Simulation summary

## gas-phase reaction Ru(C2H5)Cp(CO)2 → Ru(C2H5)Cp(CO) + CO
a collision-limit estimate on CCSD(T)//PBE0-D3(BJ) with Lindemann falloff results
remark: not checked against measurements; the bound may be far too high
common logarithm of an upper bound to k in s⁻¹ at 300 °C, N2 bath gas at 100 Pa: 5.0

## the gas-phase reaction MoO2Br2 → MoOBr2 + O
a collision-limit estimate on ωB97M-V//PBE0-D3(BJ) with Lindemann falloff results
remark: not checked against measurements; unsure, as CCSD(T) disagrees
common logarithm of an upper bound to k in s⁻¹ at 300 °C, N2 bath gas at 100 Pa: -33.3

## gas-phase reaction Al(CH3CH(CH2)CH3)2(iPr-amd) → Al(CH3CH(CH2)CH3)2 + iPr-amd, iPr-amd: N,N'-diisopropylacetamidinate
a collision-limit estimate on r2SCAN-D4//PBE0-D3(BJ) with Lindemann falloff results
remark: not checked against measurements
common logarithm of an upper bound to k in s⁻¹ at 300 °C, N2 bath gas at 100 Pa: -22.8

## gas-phase reaction HN(CH3)2 → CH3NHCH2 + H
a collision-limit estimate on CCSD(T)//PBE0-D3(BJ) with Lindemann falloff results
remark: not checked against measurements
common logarithm of an upper bound to k in s⁻¹ at 300 °C, N2 bath gas at 100 Pa: -17.9

## gas-phase reaction SiHBr3 → SiHBr2 + Br
a collision-limit estimate on PBE0-D3(BJ) with Lindemann falloff results
remark: not checked against measurements
common logarithm of an upper bound to k in s⁻¹ at 300 °C, N2 bath gas at 100 Pa: -18.0

## the gas-phase reaction Al(CH3CH(CH3)O)(CH3)2 → Al(CH3)2 + CH3CH(CH3)O
a collision-limit estimate on ωB97M-V//PBE0-D3(BJ) with Lindemann falloff results
remark: not checked against measurements
common logarithm of an upper bound to k in s⁻¹ at 300 °C, N2 bath gas at 100 Pa: -26.3

## gas-phase reaction SiCl3OCH(CH3)2 → SiCl3OC(CH3)2 + H
a collision-limit estimate on ωB97M-V//PBE0-D3(BJ) with Lindemann falloff results
remark: not checked against measurements
common logarithm of an upper bound to k in s⁻¹ at 300 °C, N2 bath gas at 100 Pa: -19.2

## gas-phase reaction AlFI2 → AlI2 + F
a collision-limit estimate on ωB97M(2)//PBE0-D3(BJ) with Lindemann falloff results
remark: not checked against measurements
common logarithm of an upper bound to k in s⁻¹ at 300 °C, N2 bath gas at 100 Pa: -42.0